At the LAK with a full core hole on r2SCAN geometries level, an O atom (neighbours Ga at 1.82 Å (which has 4 O), Zn at 1.99 Å (4 O), In at 2.10 Å (5 O); 2.57 Å from the defect) at an O vacancy (charge +2; the missing O was bonded to 2 In and 1 Ga; nearest metals In at 1.4 Å, In at 2.5 Å, Zn at 2.9 Å, Ga at 3.0 Å and Zn at 3.3 Å) in amorphous In-Ga-Zn oxide (In:Ga:Zn = 5:1:3) (remark: such values missed their lab check; a learned potential made the glass; includes a lasting rearrangement of the glass) shows an O K-edge absorption onset shift relative to the same atom without the defect of -0.31 eV and a ΔE_centroid (O K-edge XAS, relative to the same atom without the defect) of 0.12 eV.

According to r2SCAN with half a core hole, an O atom (of a hydroxyl; neighbours Ga at 1.87 Å (which has 4 O), In at 2.20 Å (5 O); H at 0.975 Å; 0.97 Å from the defect) at interstitial H (charge +1; as a hydroxyl; nearest metals Ga at 2.4 Å, In at 2.6 Å, Ga at 2.7 Å, Zn at 2.9 Å and Ga at 3.2 Å) in amorphous In-Ga-Zn-O (In:Ga:Zn = 1:3:2) (remark: such values missed their lab check; a learned potential made the glass) has an O K-edge absorption onset shift relative to the same atom without the defect of 2.46 eV and a ΔE_centroid (O K-edge XAS, relative to the same atom without the defect) of 1.61 eV.

At the r2SCAN with half a core hole level, an O atom (neighbours Ga at 1.82 Å (which has 4 O), Ga at 1.83 Å (4 O), Zn at 2.02 Å (4 O); 2.28 Å from the defect) at an O vacancy (charge +2; the missing O was bonded to 3 Ga; nearest metals Ga at 2.3 Å, Ga at 2.4 Å, Ga at 2.7 Å, Zn at 2.9 Å and Ga at 3.1 Å) in amorphous Ga-Zn-O with Ga:Zn = 2:1 (remark: such values missed their lab check; a learned potential made the glass; includes a lasting rearrangement of the glass) shows an O K-edge absorption onset shift relative to the same atom without the defect of 0.02 eV and a ΔE_centroid (O K-edge XAS, relative to the same atom without the defect) of -0.26 eV.

According to r2SCAN with a full core hole, an O atom (of a hydroxyl; neighbours Ga at 1.97 Å (which has 4 O), Zn at 1.98 Å (4 O); H at 0.979 Å; 0.98 Å from the defect) at interstitial H (charge +1; as a hydroxyl; nearest metals Zn at 2.3 Å, Ga at 2.4 Å, Ga at 2.8 Å, Zn at 3.0 Å and Zn at 3.1 Å) in amorphous Ga-Zn oxide (Ga:Zn = 1:2) (remark: such values missed their lab check; a learned potential made the glass; includes a lasting rearrangement of the glass) has an O K-edge absorption onset shift relative to the same atom without the defect of 1.95 eV and a ΔE_centroid (O K-edge XAS, relative to the same atom without the defect) of 0.58 eV.